{"compound": "gaseous TiHCl", "system": "name: chlorohydridotitanium", "method": "B2GP-PLYP-D3(BJ)//ωB97X-D3(BJ)", "remark": "the singlet is spin-contaminated, so the true gap is probably about twice this", "electronic energy of the singlet relative to the triplet [eV]": 0.43}
{"compound": "an isolated pair of neutral Rb and Tc atoms", "system": "lowest electronic state found, spin-unrestricted", "method": "scalar-relativistic MP2", "remark": "unlike r2SCAN's", "net number of unpaired spins (1.6 Å apart)": 2, "net number of unpaired spins (1.8 Å apart)": 2}